Computed values

| Compound | Case | Method | Remark | Result |
|---|---|---|---|---|
| gaseous Te(CF3) | name: (trifluoromethyl)tellurium | ωB97M-V//ωB97X-D3(BJ) | - | proportion of Te 5p character in the extra electron's orbital in the optimised anion structure 95 %; r_rms (added-electron orbital, anion at its optimized geometry) 1.7 Å |
| gaseous Te(OMe)2 | name: dimethoxotellurium | ωB97M-V//ωB97X-D3(BJ) | - | proportion of Te 5p character in the extra electron's orbital in the optimised anion structure 91 %; proportion of O 2p character in the extra electron's orbital in the optimised anion structure 6 %; r_rms (added-electron orbital, anion at its optimized geometry) 1.7 Å |
| gaseous Te(tBu)F | name: (tert-butyl)fluorotellurium | ωB97M-V//ωB97X-D3(BJ) | - | proportion of Te 5p character in the extra electron's orbital in the optimised anion structure 76 %; proportion of F 2p character in the extra electron's orbital in the optimised anion structure 16 %; contribution from outside the free atoms' occupied shells to the extra electron's orbital in the optimised anion 5 %; r_rms (added-electron orbital, anion at its optimized geometry) 1.9 Å |
| gaseous TeBr2 | name: tellurium dibromide | ωB97M-V//ωB97X-D3(BJ) | - | proportion of Te 5p character in the extra electron's orbital in the optimised anion structure 82 %; proportion of Br 4p character in the extra electron's orbital in the optimised anion structure 18 %; r_rms (added-electron orbital, anion at its optimized geometry) 1.9 Å |
| gaseous TeH(vinyl) | name: hydrido(vinyl)tellurium | ωB97M-V//ωB97X-D3(BJ) | the ion is at best metastable | proportion of Te 5p character in the extra electron's orbital in the optimised anion structure 33 %; proportion of H 1s character in the extra electron's orbital in the optimised anion structure 25 %; proportion of C 2p character in the extra electron's orbital in the optimised anion structure 21 %; proportion of Te 5s character in the extra electron's orbital in the optimised anion structure 8 %; proportion of C 2s character in the extra electron's orbital in the optimised anion structure 6 %; contribution from outside the free atoms' occupied shells to the extra electron's orbital in the optimised anion 7 % |
| gaseous TeI3 | name: tellurium triiodide | ωB97M-V//ωB97X-D3(BJ) | - | proportion of Te 5p character in the extra electron's orbital in the optimised anion structure 63 %; proportion of I 5p character in the extra electron's orbital in the optimised anion structure 36 %; r_rms (added-electron orbital, anion at its optimized geometry) 2.4 Å |
| gaseous TeOCl | name: chlorooxotellurium | ωB97M-V//ωB97X-D3(BJ) | a ground state's spin is unsure | proportion of Te 5p character in the extra electron's orbital in the optimised anion structure 56 %; proportion of O 2p character in the extra electron's orbital in the optimised anion structure 37 %; r_rms (added-electron orbital, anion at its optimized geometry) 1.8 Å |
| gaseous TeO(OH) | name: hydroxooxotellurium | ωB97M-V//ωB97X-D3(BJ) | - | proportion of Te 5p character in the extra electron's orbital in the optimised anion structure 55 %; proportion of O 2p character in the extra electron's orbital in the optimised anion structure 41 %; contribution from outside the free atoms' occupied shells to the extra electron's orbital in the optimised anion 4 %; r_rms (added-electron orbital, anion at its optimized geometry) 1.8 Å |
| gaseous Te(OMe) | name: methoxotellurium | ωB97M-V//ωB97X-D3(BJ) | - | proportion of Te 5p character in the extra electron's orbital in the optimised anion structure 89 %; proportion of O 2p character in the extra electron's orbital in the optimised anion structure 9 %; r_rms (added-electron orbital, anion at its optimized geometry) 1.8 Å |
| gaseous TeF2 | name: tellurium difluoride | ωB97M-V//ωB97X-D3(BJ) | - | proportion of Te 5p character in the extra electron's orbital in the optimised anion structure 88 %; proportion of F 2p character in the extra electron's orbital in the optimised anion structure 12 %; r_rms (added-electron orbital, anion at its optimized geometry) 1.7 Å |
| gaseous TeS | name: tellurium monosulfide | ωB97M-V//ωB97X-D3(BJ) | - | proportion of Te 5p character in the extra electron's orbital in the optimised anion structure 59 %; proportion of S 3p character in the extra electron's orbital in the optimised anion structure 40 %; r_rms (added-electron orbital, anion at its optimized geometry) 2.0 Å |